At the r2SCAN (VASP) level, Cd substituting for Ag at the (111) coherent twin boundary in Ag (Fm-3m, #225) (relative to the bulk site) (remark: not checked against measurements) shows an E_site at d = 0.0 Å from the fault center (hexagonal layer) of -0.011 eV, an E_site at d = 2.4 Å from the fault center (cubic layer) of -0.003 eV and an E_site at d = 4.8 Å from the fault center (cubic layer) of -0.001 eV.